| Crystal | System | Theory | Remark | Defect level (-1/-2) measured from the valence band edge of monoclinic HfO$_2$ [eV] |
|---|---|---|---|---|
| an O vacancy near the interface of monoclinic HfO2(001) on amorphous SiO2 | 0.2 Å into the monoclinic HfO2 from interface 1, at a site bonded to 2 Hf + 1 Si | r²SCAN | one site in one model; one charge is only metastable; a lower electronic state wasn't relaxed; the same calculation in HSE06 missed its lab check | 4.79 |